[DFT (PBEsol)] Al3N2P [P3m1], on the lattice of Ga3N2P: nearest-neighbor distance averaged over all atoms = 1.993 angstrom, average Al-site bond length (first coordination sphere) = 2.004 angstrom
[PET-OMat-S (machine-learned potential)] AlBNP [P3m1], -1% uniaxial strain along [11-20]: atomic volume = 11.6 Å3/atom
[DFT (PBEsol)] YAlN2 [P3m1, no. 156], +1.5% biaxial strain in the (0001) plane: elastic tensor component C33 = 177.4 GPa, elastic tensor component C44 = 45.62 GPa, energy relative to the unstrained structure = 2.984 meV/atom, ⟨σ_∥⟩ (tension positive) = 2.313 GPa, Poisson's ratio (Voigt–Reuss–Hill average) = 0.352, isotropic aggregate V_P = 6.725 km s⁻¹
[DFT (PBEsol)] AgCuIn [F-43m, no. 216]: incompressibility = 87 GPa
[DFT (PBEsol)] Ti2NbCN2 [P3m1, no. 156]: out-of-plane (c-axis) ρλ product = 8.344 10⁻¹⁶ Ω m², S-wave velocity of the polycrystalline material = 5.527 km s⁻¹, Debye temperature (elastic) = 848.9 K
[SCAN] rock-salt TiC: DOS within ~0.2 eV of E_F = 0.128 states/eV per atom
[DFT (r2SCAN)] CaZn2Sb2 [P-3m1, no. 164], at 3 GPa: (V − V_0)/V_0 = -5.246 %
[MS2] rock-salt ZrN, at 2.5 GPa: DOS within ~0.2 eV of E_F = 0.320 states/eV per atom, avg. Fermi velocity v_F = 10.51 10⁵ m/s